r2SCAN meta-GGA run on ordered Hf₀.₅Zr₀.₅O₂ (Pc, monoclinic), Mg_Hf-Hᵢ, net magnetization 1 μB (q = -2), 0 μB (q = -3) (remark: one charge is never the lowest (negative U); the pair isn't bound at some charges; this method missed its lab check) finished: (−3/−2) defect level above the top of the valence band = 2.50 eV, (−3/−2) defect level below the bottom of the conduction band = 1.96 eV